Q: What does RPBE on r²SCAN+rVV10 geometries give for isolated K atom on defective free-standing ML 1H-MoS2 (one V_S, upper S sublayer) (remark: the same calculation in r2SCAN+rVV10 missed its lab check)?
A: The binding energy (at its deepest site, against the free atom, positive if bound) is 2.26 eV, the energy relative to the free atom (at the transition state for passing through) is 7.82 eV, the energy relative to an adatom on the pristine sheet (at its deepest site) is -1.04 eV and the energy relative to an adatom on the pristine sheet (at the transition state for passing through) is 9.04 eV.